Computed values

- WMo3O12, sheet, +1% uniaxial strain in its plane, at right angles to a shortest lattice vector: r2SCAN (remark: doubtful) ionization potential 8.3 eV
- In$_{2}$GaTe$_{3}$, sheet, same cell size and shape as In$_{2}$GaSe$_{3}$: HSE06@PBE ionization potential 4.9 eV